* Ti$_5$NbC$_3$ (C2/m): r2SCAN meta-GGA (remark: with most of the surface rearranged) elongation of the Wulff shape 1.16, Wulff shape flatness 1, area fraction of the dominant facet family in the Wulff shape 25 %, weighted surface energy of the Wulff shape 2.588 J/m², 5 nm particle formation energy -0.437 eV per atom, Wadell sphericity of the Wulff polyhedron 0.94
* Dy$_5$Hg$_2$Bi (I4/mcm): r2SCAN meta-GGA elongation of the Wulff shape 1, Wulff shape flatness 1.146, area fraction of the dominant facet family in the Wulff shape 16 %, weighted surface energy of the Wulff shape 1.06 J/m², 5 nm particle formation energy -0.394 eV per atom, Wadell sphericity of the Wulff polyhedron 0.97
* Ta3Te4 (P63/m): r2SCAN meta-GGA elongation of the Wulff shape 1.35, Wulff shape flatness 1, area fraction of the dominant facet family in the Wulff shape 49 %, weighted surface energy of the Wulff shape 0.53 J/m², 5 nm particle formation energy -0.233 eV per atom, Wadell sphericity of the Wulff polyhedron 0.93
* hafnium tritelluride (P2$_1$/m): r2SCAN+D4 elongation of the Wulff shape 2.35, Wulff shape flatness 1.6, area fraction of the dominant facet family in the Wulff shape 43 %, weighted surface energy of the Wulff shape 0.26 J/m², 5 nm particle formation energy -0.652 eV per atom, Wadell sphericity of the Wulff polyhedron 0.78
* magnesium metaborate (Pbcn): r2SCAN meta-GGA elongation of the Wulff shape 1.292, Wulff shape flatness 1.52, 5 nm particle formation energy -2.635 eV per atom
* corundum-type Mg4Ta2O9 (P-3c1): r2SCAN meta-GGA elongation of the Wulff shape 1, Wulff shape flatness 1.05, area fraction of the dominant facet family in the Wulff shape 45 %, weighted surface energy of the Wulff shape 1.31 J/m², 5 nm particle formation energy -2.983 eV per atom, Wadell sphericity of the Wulff polyhedron 0.92
* Pr2CuGe3 (Fmmm): r2SCAN+rVV10 elongation of the Wulff shape 1.04, Wulff shape flatness 1.022, weighted surface energy of the Wulff shape 1.17 J/m², 5 nm particle formation energy -0.616 eV per atom, Wadell sphericity of the Wulff polyhedron 0.93
* Nb$_4$AlC$_3$ (P6$_3$/mmc): r2SCAN+rVV10 elongation of the Wulff shape 1.11, Wulff shape flatness 1, area fraction of the dominant facet family in the Wulff shape 42 %, weighted surface energy of the Wulff shape 2.62 J/m², 5 nm particle formation energy -0.398 eV per atom, Wadell sphericity of the Wulff polyhedron 0.93